We ran r²SCAN on the neutral tungsten vacancy (next to 5 S and 1 Se) in W₃S₄Se₂ (Cm, monoclinic) (simulation box of 27 atoms) and found that its calculated largest eigenvalue gap in the neighborhood of the Fermi level is 0.682 eV and its calculated energy gap between occupied and unoccupied states is 0.000 eV. We ran PBE+D3(BJ) on SbTaSe₄ (Cm, monoclinic) and found that its V/N is 24.2 Å³ per atom.